Simulation summary

DFT (r2SCAN) predicts that the (10-11) surface of TiW4C5 [R-3m] has a surface energy of 3.6 J/m².

DFT (r2SCAN) predicts that the (0001) surface of Mo3N4 [P63mc] has a surface energy of 0.1 J/m².

r2SCAN+rVV10 predicts that the (110) surface of orthorhombic Pt<sub>8</sub>Cu<sub>7</sub>In<sub>3</sub> [#65] has a surface energy of 2.0 J/m².

DFT (r2SCAN) gives the (101) surface of orthorhombic La<sub>2</sub>MgO<sub>4</sub> [#55] a surface energy of 0.8 J/m².

DFT (r2SCAN) gives the (0001) surface of In3AlO6 [R3] a surface energy of 1.4 J/m².

r2SCAN+rVV10 predicts that the (001) surface of W10Mo5Tc3SnSb [Amm2] has a surface energy of 0.4 J/m².

DFT (r2SCAN) predicts that the (100) surface of Ni4OsPt10Zn [P4/mmm] has a surface energy of 2.1 J/m².

r2SCAN+rVV10 gives the (101) surface of NbO(PO4) [P212121] (remark: perhaps lowered by a distortion) a surface energy of 1.1 J/m².

DFT (r2SCAN) predicts that the (112) surface of tetragonal MnIr<sub>3</sub>PtGa<sub>3</sub> [#141] has a surface energy of 1.5 J/m².

DFT (r2SCAN) gives the (010) surface of orthorhombic Pb<sub>3</sub>ZrTi<sub>2</sub>O<sub>9</sub> [#25] a surface energy of 0.8 J/m².

DFT (r2SCAN) gives the (21-31) surface of TiVMoN3 [R3] a surface energy of 3.2 J/m².

DFT (r2SCAN) predicts that the (100) surface of orthorhombic Ti<sub>3</sub>Ru<sub>6</sub>AlGe<sub>2</sub> [#71] has a surface energy of 2.5 J/m².

r2SCAN+D4 gives the (0001) surface of 2H-MoS<sub>2</sub> a surface energy of 0.2 J/m².

r2SCAN+rVV10 gives the (10-14) surface of rhombohedral Ge<sub>4</sub>Te<sub>3</sub>Se [#160] a surface energy of 0.4 J/m².

DFT (r2SCAN) predicts that the (10-12) surface of hexagonal TiNiRh<sub>2</sub> [#194] has a surface energy of 2.5 J/m².

r2SCAN+rVV10 gives the (110) surface of triclinic La<sub>6</sub>CuW<sub>2</sub>O<sub>13</sub>Cl<sub>5</sub> [#2] (remark: perhaps lowered by a distortion) a surface energy of 0.9 J/m².

DFT (r2SCAN) gives the (12-1) surface of La11AgTa4O28 [P2/m] (remark: may be polar) a surface energy of 1.1 J/m².

DFT (r2SCAN) gives the (121) surface of orthorhombic Ta<sub>5</sub>GaSi<sub>3</sub> [#62] a surface energy of 2.0 J/m².

r2SCAN+rVV10 predicts that the (211) surface of CsPb [I41/acd] (remark: perhaps lowered by a distortion) has a surface energy of 0.3 J/m².

DFT (r2SCAN) gives the (10-10) surface of hexagonal ScTaN<sub>2</sub> [#194] a surface energy of 2.4 J/m².

r2SCAN+rVV10 predicts that the (100) surface of tetragonal Cs<sub>3</sub>MgCl<sub>5</sub> [#140] has a surface energy of 0.2 J/m².

DFT (r2SCAN) gives the (112) surface of monoclinic Ba<sub>2</sub>AuI<sub>3</sub> [#11] a surface energy of 0.2 J/m².

r2SCAN+rVV10 gives the (10-13) surface of Na2TaNbTe4 [P-6m2] (remark: may be polar) a surface energy of 0.7 J/m².

DFT (r2SCAN) gives the (001) surface of tetragonal W<sub>2</sub>Pt<sub>5</sub>Cu<sub>2</sub> [#139] a surface energy of 1.8 J/m².

DFT (r2SCAN) gives the (0001) surface of rhombohedral YCu<sub>8</sub> [#166] a surface energy of 1.4 J/m².

r2SCAN+rVV10 gives the (001) surface of orthorhombic Na<sub>5</sub>WSbSe<sub>8</sub> [#30] a surface energy of 0.2 J/m².

DFT (r2SCAN) predicts that the (201) surface of CaRh2O4 [Pnma] has a surface energy of 1.9 J/m².

DFT (r2SCAN) predicts that the (10-1) surface of monoclinic NaCuS<sub>2</sub> [#12] has a surface energy of 0.2 J/m².

DFT (r2SCAN) gives the (112) surface of La2NiTiO6 [P21/c] (remark: perhaps lowered by a distortion) a surface energy of 1.2 J/m².

DFT (r2SCAN) predicts that the (311) surface of CeOs2 [Fd-3m] has a surface energy of 2.1 J/m².

DFT (r2SCAN) predicts that the (011) surface of orthorhombic Mo<sub>9</sub>Zn<sub>7</sub>Al<sub>20</sub> [#69] has a surface energy of 1.8 J/m².

DFT (r2SCAN) gives the (001) surface of tetragonal Ta<sub>4</sub>Ni<sub>2</sub>Rh<sub>3</sub>Ir<sub>7</sub> [#115] (treated as non-magnetic) a surface energy of 3.2 J/m².